Mo(110) surface reaction step MoO2F2(s) + AlH3(s) → AlH3F(s) + MoO2F(s), with (s) denoting an adsorbed surface species by rev-vdW-DF2 (remark: a much lower path may exist; DFT didn't follow the whole path; a reactant or product has no intact minimum) -> dTS(Mo-F), breaking bond 1.89 Å, F-Al bond length in the transition state (forming bond) 4.46 Å, transition-state imaginary-mode wavenumber with immobile slab atoms, sign dropped 96 cm⁻¹, total net Bader charge of the adsorbed species in the TS geometry -2.20 e, zero-point energy contribution to the forward activation barrier -0.02 eV